[PBEsol] Ag₃Te (space group Pm-3m, cubic), Pb_Ag center, substitution level 1/24: density of states N(E) averaged over approximately E_F ± 0.4 eV = 0.228 states/eV per atom
[r²SCAN] AuRhSr₂N (space group P4/mmm, tetragonal), As_N center, substitution level 1/6: density of states N(E) averaged over approximately E_F ± 0.4 eV = 0.376 states/eV per atom
[r²SCAN] Nb (space group Im-3m), Sb substituting for Nb, 1 in 54: density of states N(E) averaged over approximately E_F ± 0.4 eV = 1.270 states/eV per atom
[PBEsol] TaNb5Ir2 (space group P-4m2), neutral Nb vacancy (site 1 of 2), 32-atom cell: density of states N(E) averaged over approximately E_F ± 0.4 eV = 0.759 states/eV per atom
[LDA] mitrofanovite Pt₃Te₄ (space group R-3m, rhombohedral), N_Te center (site 2 of 2), substitution level 1/16: density of states N(E) averaged over approximately E_F ± 0.4 eV = 0.376 states/eV per atom
[LDA] AuFe₃O (space group Cmcm, orthorhombic): density of states N(E) averaged over approximately E_F ± 0.4 eV = 0.735 states/eV per atom, spin polarisation near the Fermi level = -51.63 %, maximum local spin moment = 2.906 Bohr magnetons
[optB88-vdW] GaBa (space group P6₃/mmc, hexagonal): density of states N(E) averaged over approximately E_F ± 0.4 eV = 0.931 states/eV per atom
[mBEEF] TiRh6Al5 (space group Cmmm): density of states N(E) averaged over approximately E_F ± 0.4 eV = 0.451 states/eV per atom
[PBEsol] Sn₃AlLa₄ (space group Pmm2, orthorhombic), Ge_Al center, substitution level 1/4: density of states N(E) averaged over approximately E_F ± 0.4 eV = 0.852 states/eV per atom
[r²SCAN] AlGaMn (space group P4₂/mmc, tetragonal): density of states N(E) averaged over approximately E_F ± 0.4 eV = 0.434 states/eV per atom, spin polarisation near the Fermi level = -17.55 %, maximum local spin moment = 2.365 Bohr magnetons
[PBEsol] Al₃Pd₂Y (space group P6/mmm, hexagonal), neutral V_Y center, cell size N_atoms = 54: density of states N(E) averaged over approximately E_F ± 0.4 eV = 0.446 states/eV per atom
[r²SCAN+D3(BJ)-ATM] Cu₅Sc (space group P6/mmm, hexagonal), Pd_Cu center (6-fold site), dopant: Pd, 6.67%: density of states N(E) averaged over approximately E_F ± 0.4 eV = 0.507 states/eV per atom
[r²SCAN] Cu3Au-type Pt₃Ti, Pd_Pt center, substitution level 1/24: density of states N(E) averaged over approximately E_F ± 0.4 eV = 0.628 states/eV per atom
[WC] CuRhSe₄ (space group P2/m, monoclinic): density of states N(E) averaged over approximately E_F ± 0.4 eV = 0.292 states/eV per atom
[MS-B86bl] MoNaCl₆ (space group R-3, rhombohedral): density of states N(E) averaged over approximately E_F ± 0.4 eV = 0.418 states/eV per atom, spin polarisation near the Fermi level = 97.71 %, maximum local spin moment = 0.927 Bohr magnetons
[r²SCAN] Al₄NiPtRh₂ (space group R-3m, rhombohedral), neutral Ni_Pt center, cell size N_atoms = 32: density of states N(E) averaged over approximately E_F ± 0.4 eV = 0.495 states/eV per atom
[HSEsol] Hf2RuSi2 (space group C2/m), neutral Hf vacancy (15-fold site), 30-atom cell: density of states N(E) averaged over approximately E_F ± 0.4 eV = 0.354 states/eV per atom
[PBEsol] AlZn₂Cu (space group I4/mmm, tetragonal), neutral V_Zn center, cell size N_atoms = 36: density of states N(E) averaged over approximately E_F ± 0.4 eV = 0.344 states/eV per atom
[r²SCAN] In3Ga3AsSb5 (space group Cm): density of states N(E) averaged over approximately E_F ± 0.4 eV = 0.054 states/eV per atom
[HSE06] ZnCo₂Y₂ (space group P4/mbm, tetragonal), Li_Zn center, substitution level 1/6 (remark: doubtful: it relaxed to a cell whose proportions differ from the given one's by over 8%): density of states N(E) averaged over approximately E_F ± 0.4 eV = 0.449 states/eV per atom, spin polarisation near the Fermi level = -1.84 %, total magnetization of the cell = 10.94 Bohr magnetons, maximum local spin moment = 1.813 Bohr magnetons
[r²SCAN+rVV10] Y2Ni4ZnGe3 (space group C222), Al substituting for Ni (site 2 of 3), 1 in 12: density of states N(E) averaged over approximately E_F ± 0.4 eV = 0.541 states/eV per atom
[OFR2] Sn₂Pb₇ (space group P-31m, trigonal): density of states N(E) averaged over approximately E_F ± 0.4 eV = 0.462 states/eV per atom
[SCAN] W₄NbZr (space group F-43m, cubic), Hf_W center, substitution level 1/16: density of states N(E) averaged over approximately E_F ± 0.4 eV = 0.483 states/eV per atom
[HSE06] Rh₂La₅Ge (space group Fmmm, orthorhombic): density of states N(E) averaged over approximately E_F ± 0.4 eV = 0.735 states/eV per atom
[rVV10+SOC] GaNiCo₂ (space group P4/mmm, tetragonal): density of states N(E) averaged over approximately E_F ± 0.4 eV = 1.229 states/eV per atom, maximum local spin moment = 1.342 Bohr magnetons, largest absolute orbital contribution to an atom's magnetic moment = 0.077 Bohr magnetons
[r²SCAN] BaV3O8 (space group R-3): density of states N(E) averaged over approximately E_F ± 0.4 eV = 0.090 states/eV per atom, spin polarisation near the Fermi level = 99.06 %, maximum local spin moment = 0.816 Bohr magnetons
[AM05] Ti2RhPtCu2Al2 (space group P-4m2), neutral Pt vacancy, 32-atom cell: density of states N(E) averaged over approximately E_F ± 0.4 eV = 0.631 states/eV per atom
[r²SCAN+SOC] TaZrSe₄ (space group P-3m1, trigonal), Br_Se center (next to 3 Ta), substitution level 1/16: density of states N(E) averaged over approximately E_F ± 0.4 eV = 0.311 states/eV per atom
[LDA] Sc3Ti5N8 (space group R-3m), O substituting for N (next to 3 Sc and 3 Ti), 12.5% O: density of states N(E) averaged over approximately E_F ± 0.4 eV = 0.378 states/eV per atom
[MGGAC] TiZrSi (space group P4/nmm, tetragonal): density of states N(E) averaged over approximately E_F ± 0.4 eV = 0.740 states/eV per atom
[LDA] ScNi6Si6 (space group P-31m): density of states N(E) averaged over approximately E_F ± 0.4 eV = 0.531 states/eV per atom
[GAM] Sn₃HgSbP (space group P2₁/m, monoclinic): density of states N(E) averaged over approximately E_F ± 0.4 eV = 0.376 states/eV per atom